- CaCu3SiGe3O12 in R-3, No. 148: PBEsol+U (remark: doubtful: it includes the strain energy of another functional's geometry) ΔE_mix vs. Im-3 CaCu3Ge4O12 and Im-3 CaCu3Si4O12 8.116 meV per atom
- CaCu3Si3GeO12 in R-3, No. 148: PBEsol+U (remark: doubtful: it includes the strain energy of another functional's geometry) ΔE_mix vs. Im-3 CaCu3Ge4O12 and Im-3 CaCu3Si4O12 8.338 meV per atom